Calculations on the (010) facet of intermetallic Nb3WMo6 [P2_1/m] (6.7 Å thick film) with HSE12s (remark: doubtful: it includes the strain energy of another functional's geometry) yield an E_surf of 3.31 J/m². With PBEsol, we obtain for the (010) facet of intermetallic LaPdAuSn2 [P2_1/m] (6.9 Å thick film) an E_surf of 1.07 J/m². Calculations on the (110) facet of intermetallic Fe4NiAl5 [P4/mmm] (6.1 Å thick film) with HSE06 (remark: doubtful: it includes the strain energy of another functional's geometry) yield an E_surf of 1.17 J/m². With HISS+SOC, we obtain for the (100) facet of intermetallic SrMgPd2Ga [I-4m2] (6.3 Å thick film) (remark: doubtful: it includes the strain energy of another functional's geometry) an E_surf of 0.91 J/m².